With PBE, we obtain for HfRu₂P₂ [I4/mmm] an atomic volume of 14.7 Å^3/atom.

With HSE06, we obtain for Cu₃BS₃ [R3c] a computed band gap of 1.51 eV.

Calculations on CoMoO(PO₄) [C2/c] with r2SCAN+U yield a maximum altermagnetic splitting ΔE_max of 0.57 eV, a mean altermagnetic band splitting of 0.141 eV and a stabilization energy of the best altermagnetic state over the best non-altermagnetic state of 12.7 meV per magnetic atom.

With r²SCAN, we obtain for WReB2 [Amm2] (no spin) a crystal density of 16.00 g/cc, an E_coh per atom of 7.19 eV atom⁻¹ and an electronic density of states at the Fermi level N(E_F) of 0.39 per eV per atom.

Calculations on Ba₂SiS₄ [P2₁/m] with PBE yield an E_form of -1.66 eV atom⁻¹.

Calculations on ordered SnSe₀.₅S₀.₅ [Pmc2₁] with PBE yield a net magnetization of 0.00 Bohr magnetons per atom.

With r²SCAN, we obtain for ScVNi₂Sb₂ [R3m] a highest magnetic moment on any atom of 1.98 μ_B, a magnetization of 0.00 T, a magnitude of the spin polarisation P at the Fermi energy of 0.0 % and an E(lowest non-FM order) − E(FM) of -8.6 meV per magnetic atom.

Calculations on pyrite-type PdAs₂ with PBE yield a net magnetization of 0.00 Bohr magnetons per atom.